1. Pd adatom on freestanding monolayer 1T-HfS2: hybrid DFT (HSE06) thermodynamically stable charge state with the Fermi level at mid-gap 0.00 e, highest stable charge state 1 e, most negative stable charge state 0.00 e
2. substitutional O on the N site (O_N) in freestanding monolayer h-BN: rev-vdW-DF2 thermodynamically stable charge state with the Fermi level at mid-gap 1 e
3. Se-substitutional Ga in freestanding ML GaSe: rev-vdW-DF2 thermodynamically stable charge state with the Fermi level at mid-gap 0.00 e
4. Pd substituting for S in free-standing monolayer 2H-MoS2: dielectric-dependent range-separated hybrid r2SCAN thermodynamically stable charge state with the Fermi level at mid-gap 0.00 e, highest stable charge state 0.00 e, most negative stable charge state -1 e
5. Cl replacing one Se atom in isolated 1L puckered SnSe: rev-vdW-DF2 thermodynamically stable charge state with the Fermi level at mid-gap 1 e
6. Ti adatom, Se side, on free-standing monolayer Janus 2H-MoSSe: hybrid DFT (HSE06) thermodynamically stable charge state with the Fermi level at mid-gap 1 e, highest stable charge state 2 e, most negative stable charge state 0.00 e
7. W-site Fe paired with a neighbouring Se vacancy in free-standing ML 2H-WSe2: dielectric-dependent range-separated hybrid r2SCAN thermodynamically stable charge state with the Fermi level at mid-gap 0.00 e, highest stable charge state 1 e, most negative stable charge state -2 e
8. vacancy of Cl in free-standing monolayer ZrNCl (β): hybrid DFT (HSE06) thermodynamically stable charge state with the Fermi level at mid-gap 1 e, highest stable charge state 1 e, most negative stable charge state 0.00 e
9. K adatom on freestanding monolayer 1T-PtSe2: rev-vdW-DF2 thermodynamically stable charge state with the Fermi level at mid-gap 1 e
10. a vacancy of Te in free-standing monolayer GaTe: rev-vdW-DF2 thermodynamically stable charge state with the Fermi level at mid-gap 0.00 e
11. cross-layer O_TeV_Te complex in suspended monolayer 2H-MoTe2: r2SCAN+rVV10 thermodynamically stable charge state with the Fermi level at mid-gap 0.00 e
12. intralayer interstitial Cr in free-standing monolayer WS2 (2H phase): hybrid DFT (HSE06) thermodynamically stable charge state with the Fermi level at mid-gap 0.00 e, highest stable charge state 1 e, most negative stable charge state -1 e
13. Re on Ti's site in free-standing monolayer TiS3: hybrid DFT (HSE06) thermodynamically stable charge state with the Fermi level at mid-gap 1 e, highest stable charge state 1 e, most negative stable charge state 0.00 e
14. (NH2)_Se in free-standing monolayer 2H-MoSe2: rev-vdW-DF2 thermodynamically stable charge state with the Fermi level at mid-gap 1 e
15. copper ad-atom on a free-standing InSe sheet one layer thick: hybrid DFT (HSE06) thermodynamically stable charge state with the Fermi level at mid-gap 1 e, highest stable charge state 1 e, most negative stable charge state -1 e
16. Au-adatom defect on free-standing monolayer GeSe in the puckered phase: hybrid DFT (HSE06) thermodynamically stable charge state with the Fermi level at mid-gap 0.00 e, highest stable charge state 1 e, most negative stable charge state -1 e
17. a vacancy of Se beside a vacancy of Se in the same plane in free-standing monolayer 1T-HfSe2: rev-vdW-DF2 (remark: a further charge may be stable) thermodynamically stable charge state with the Fermi level at mid-gap 1 e
18. As_P in free-standing monolayer phosphorene: r2SCAN+rVV10 thermodynamically stable charge state with the Fermi level at mid-gap 0.00 e
19. O2 on Se's site in free-standing monolayer PdSe2 (pentagonal): dielectric-dependent range-separated hybrid r2SCAN (remark: a charge is only barely stable) thermodynamically stable charge state with the Fermi level at mid-gap 0.00 e, highest stable charge state 1 e, most negative stable charge state -1 e
20. S-substitutional Cl in freestanding ML GaS: hybrid DFT (HSE06) thermodynamically stable charge state with the Fermi level at mid-gap 1 e, highest stable charge state 1 e, most negative stable charge state -1 e
21. Ni adatom on freestanding monolayer 1T-SnSe2: hybrid DFT (HSE06) thermodynamically stable charge state with the Fermi level at mid-gap 1 e, highest stable charge state 1 e, most negative stable charge state 0.00 e